crystal	system	theory	remark	result
clean Ru(0001)	reaction Al(iBu)3 → Al(iBu)2* + iBu* (Al(iBu)3 = triisobutylaluminium) at a full inhibitor layer of aniline (bound by aniline → C6H6N* + ½ H2; 1.9 per nm²), less one molecule per cell,, lateral cell area 1.57 nm², under 10 Pa of gas	transition-state theory on rev-vdW-DF2//r2SCAN+rVV10	not checked against measurements; from a constrained structure, not a true saddle; the product can fall back, so it assumes a further step that takes 1 s; with estimated vibrations	log10 of the net rate per site in s⁻¹ at 150 °C, ignoring competing reactions 4.3; log10 of the net rate per site in s⁻¹ at 250 °C, ignoring competing reactions 4.1; log10 of the net rate per site in s⁻¹ at 350 °C, ignoring competing reactions 3.8
clean Cu(111)	reaction HfCp(NMe2)3 → C11H22HfN3* + H* (by C-H scission; HfCp(NMe2)3 = (cyclopentadienyl)tris(dimethylamido)hafnium) at a full inhibitor layer of butyltrihydroxysilane (bound by Si(nBu)(OH)3 → SiC4H11O3* + ½ H2; 5.4 per nm²), less one molecule per cell,, lateral cell area 1.48 nm², under 10 Pa of gas	transition-state theory on rev-vdW-DF2//r2SCAN+rVV10	not checked against measurements; a surface atom is drawn up, over an unknown barrier; from a constrained structure, not a true saddle; the final products' energy is unknown; the inhibitors move aside, over an unknown barrier; the reference layer relaxed to a lower form; with estimated vibrations	log10 of the net rate per site in s⁻¹ at 150 °C, ignoring competing reactions -39.8; log10 of the net rate per site in s⁻¹ at 250 °C, ignoring competing reactions -32.7; log10 of the net rate per site in s⁻¹ at 350 °C, ignoring competing reactions -27.8
clean (100) surface of TiN	reaction [CH2O3S]H* + RuO4 → [CH2O3S]ORuO2(OH)* at a full inhibitor layer of methanesulfonic acid (bound by MeSO3H → CH3SO3* + ½ H2; 5.6 per nm²), lateral cell area 1.78 nm², under 10 Pa of gas	transition-state theory on r2SCAN+rVV10	not checked against measurements; an unconfirmed saddle; its electronic state is in doubt; the adsorbed precursor is ionized, so this holds only at about one per cell; with estimated vibrations	log10 of the net rate per site in s⁻¹ at 150 °C, ignoring competing reactions -11.8; log10 of the net rate per site in s⁻¹ at 250 °C, ignoring competing reactions -9.7; log10 of the net rate per site in s⁻¹ at 350 °C, ignoring competing reactions -8.2
amorphous MoO₃ slab with a surface OH density of 4.1 per nm², modeling the native oxide on molybdenum	reaction C4H10O3P* + H2O → BuPO3H2 + OH* at a full inhibitor layer of butylphosphonic acid (bound by BuPO3H2 + OH* → PC4H10O3* + H2O; 3.4 per nm²), lateral cell area 1.46 nm², under 10 Pa of gas	transition-state theory on rev-vdW-DF2//r2SCAN+rVV10	r2SCAN+rVV10 missed its lab check on layers' densities and losses; from a constrained structure, not a true saddle; one patch of a glass that a learned potential made; with estimated vibrations	log10 of the net rate per site in s⁻¹ at 150 °C, ignoring competing reactions -8.3; log10 of the net rate per site in s⁻¹ at 250 °C, ignoring competing reactions -6.1; log10 of the net rate per site in s⁻¹ at 350 °C, ignoring competing reactions -4.6; log10 of the net rate per site in s⁻¹ at 450 °C, ignoring competing reactions -3.5
amorphous HfO2 with 6.7 OH per nm²	reaction O-H* + HfCl4 → O-HfCl3* + HCl at a full inhibitor layer of 1-hexyne (bound by BuCCH + OH* → C6H9* + H2O; 5.0 per nm²), less one molecule per cell,, 1.19 nm² cell, gas at 10 Pa	transition-state theory on rev-vdW-DF2//r2SCAN+rVV10	not checked against measurements; from a constrained structure, not a true saddle; one patch of a glass that a learned potential made; the separated products may be too high; the true top may be higher; with estimated vibrations	log10 of the net rate per site in s⁻¹ at 150 °C, ignoring competing reactions -0.9; log10 of the net rate per site in s⁻¹ at 250 °C, ignoring competing reactions -0.9; log10 of the net rate per site in s⁻¹ at 350 °C, ignoring competing reactions -1.0
a-Al₂O₃ with an OH site density of 7.2 sites/nm²	reaction Mo(CO)6 → Mo(CO)5* + CO at a full inhibitor layer of trimethoxy(phenyl)silane (bound by SiPh(OMe)3 + H* → SiC8H11O2* + CH4O; 1.8 per nm²), less one molecule per cell,, lateral cell area 1.11 nm², under 10 Pa of gas	transition-state theory on HSE06-D3(BJ)//r2SCAN+rVV10	not checked against measurements; one patch of a glass that a learned potential made; the slab has a lower form; with estimated vibrations	log10 of the net rate per site in s⁻¹ at 150 °C, ignoring competing reactions -5.9; log10 of the net rate per site in s⁻¹ at 250 °C, ignoring competing reactions -4.9; log10 of the net rate per site in s⁻¹ at 350 °C, ignoring competing reactions -4.1
amorphous Si₃N₄, surface groups: 4.3 NH₂/nm² + 4.3 NH/nm²	reaction CCTBA → Co2(CO)5(C6H10)* + CO (CCTBA = dicobalt hexacarbonyl tert-butylacetylene), lateral cell area 1.16 nm², under 10 Pa of gas	transition-state theory on ωB97M-V//r2SCAN+rVV10	r2SCAN+rVV10 missed its lab check on sticking probabilities; a lower, reacted state exists; its edge-sharing tetrahedra may be unusually reactive; its electronic state is in doubt; one patch of a glass that a learned potential made; the adsorbed and transition states count from slightly different forms of the surface; the reference surface relaxed to a lower form; the slab has a lower form	log10 of the net rate per site in s⁻¹ at 150 °C, ignoring competing reactions -3.8; log10 of the net rate per site in s⁻¹ at 250 °C, ignoring competing reactions -3.1; log10 of the net rate per site in s⁻¹ at 350 °C, ignoring competing reactions -2.7; log10 of the net rate per site in s⁻¹ at 450 °C, ignoring competing reactions -2.3
clean Mo(110)	reaction C12H28NSi* → CH2* + C11H26NSi* at a full inhibitor layer of (dimethylamino)dimethyl(octyl)silane (bound by SiMe2(nOct)(NMe2) → SiC12H28N* + ½ H2; 2.6 per nm²), cell footprint 1.54 nm²	transition-state theory on r2SCAN+rVV10	this method missed its lab check on layers' densities and losses; an unconfirmed saddle; faster ways of decomposing weren't searched; the product can fall back, so it assumes a further step that takes 1 s; the products may lie far above their lowest places; with estimated vibrations	log10 of the net rate per site in s⁻¹ at 150 °C, ignoring competing reactions -2.8; log10 of the net rate per site in s⁻¹ at 250 °C, ignoring competing reactions -2.2; log10 of the net rate per site in s⁻¹ at 350 °C, ignoring competing reactions -1.9; log10 of the net rate per site in s⁻¹ at 450 °C, ignoring competing reactions -1.6